First-principles data

Crystal	Space group	System	Functional	Remark	Unpaired electron count excluding 4f shells at charge 0	Unpaired electron count excluding 4f shells at charge -1
BaSm2PtO5	P4/mbm	Mg on Sm's site	r²SCAN with HSE06 band edges	further charges may be stable	1	0.00